DFT results

We ran r²SCAN on a Zn atom (neighbours O at 1.83, 1.91 and 2.08 Å; nearest metal Ga at 2.68 Å; 2.15 Å from the defect) at an O vacancy (charge +1; the missing O was bonded to 2 Ga and 2 Zn; nearest metals Ga at 1.7 Å, Zn at 2.1 Å, Zn at 2.3 Å, Ga at 2.6 Å and Zn at 3.5 Å) in low-density amorphous InGaZnO₄ (5.24 g/cm³) (remark: a learned potential made the glass; the structure isn't a minimum in HSE06; this form is never the stable one in HSE06) and found that its N_s↑ − N_s↓ in the atom's PAW sphere is 0.008 electrons, its on-site p spin magnetisation within the PAW radius is 0.019 electrons and its spin-up minus spin-down d occupation in the atom's PAW sphere is 0.013 electrons.